{"formula": "single Pt atom adsorbed at an A-type, square-microfaceted step of Pd(111)", "xc": "transition-state theory on PBEsol", "remark": "the same calculation in r2SCAN+rVV10 missed its lab check on barriers; the adatom is metastable, as it's lower once it enters or rearranges the surface", "rate per path of descending the step by a hop (25 °C) [s⁻¹]": 0.60, "rate per path of descending the step by a hop (100 °C) [s⁻¹]": 190, "rate per path of descending the step by a hop (250 °C) [s⁻¹]": 140000, "rate per path of descending the step by a hop (400 °C) [s⁻¹]": 5.2e+06}
{"formula": "single W adatom at a densely packed step edge of Pt(100)", "xc": "transition-state theory on r²SCAN+rVV10", "remark": "this method missed its lab check on barriers; the adatom is metastable, as it's lower once it enters or rearranges the surface", "rate per path of descending the step by a hop (25 °C) [s⁻¹]": 2.7e-26, "rate per path of descending the step by a hop (100 °C) [s⁻¹]": 1.2e-18, "rate per path of descending the step by a hop (250 °C) [s⁻¹]": 6.6e-10, "rate per path of descending the step by a hop (400 °C) [s⁻¹]": 4.5e-05}
{"formula": "isolated osmium adatom at a B step on Os(0001)", "xc": "transition-state theory on r²SCAN+rVV10", "remark": "this method missed its lab check on barriers", "rate per path of descending the step by a hop (25 °C) [s⁻¹]": 2600, "rate per path of descending the step by a hop (100 °C) [s⁻¹]": 180000, "rate per path of descending the step by a hop (250 °C) [s⁻¹]": 2.3e+07, "rate per path of descending the step by a hop (400 °C) [s⁻¹]": 3.4e+08}
{"formula": "one Au adatom at the triangular-microfaceted B step of the Hf(0001) surface", "xc": "transition-state theory on PBEsol", "remark": "the same calculation in r2SCAN+rVV10 missed its lab check on barriers", "rate per path of descending the step by a hop (25 °C) [s⁻¹]": 1.1, "rate per path of descending the step by a hop (100 °C) [s⁻¹]": 300, "rate per path of descending the step by a hop (250 °C) [s⁻¹]": 190000, "rate per path of descending the step by a hop (400 °C) [s⁻¹]": 6.6e+06}
{"formula": "one Ti adatom at the triangular-microfaceted B step of the Ru(0001) surface", "xc": "transition-state theory on r²SCAN+rVV10 with PBEsol's prefactor", "remark": "this method missed its lab check on barriers; the program warned about an electronic state; the slab's magnetism may be an artefact", "rate per path of descending the step by a hop (25 °C) [s⁻¹]": 0.011, "rate per path of descending the step by a hop (100 °C) [s⁻¹]": 8.6, "rate per path of descending the step by a hop (250 °C) [s⁻¹]": 18000, "rate per path of descending the step by a hop (400 °C) [s⁻¹]": 1.3e+06}